Calculated properties

## gaseous SiH2(nBu), name: butyldihydridosilicon
ωB97X-D3(BJ) results
stockholder (Hirshfeld) charge on Si: 0.21 e
Hirshfeld charge on each terminal H atom bonded to the central Si: -0.08 e
Hirshfeld charge on the butyl ligand: -0.05 e
integrated spin density on the Si atom (Hirshfeld partitioning): 0.80
Hirshfeld spin on each terminal H bound directly to the central Si: 0.05
Hirshfeld spin population on the butyl ligand: 0.11

## monoclinic InGaZnO₄ in P2/m, substitutional Ti impurity at the Ga site, Ga and Zn ordered in rows, charge +1, atom: Zn with 5 O at 1.95 to 2.46 Å, 3.3 Å from the defect
r²SCAN ΔSCF results
remark: such values missed their lab check, which had only other elements
Zn 2p core-level shift (CLS) referenced to the ideal bulk crystal: 0.45 eV
initial-state term of ΔE_B(Zn 2p) (defective minus perfect crystal): 0.48 eV
ΔE_B(Zn 2p) due to final-state effects (vs. the pristine host): -0.03 eV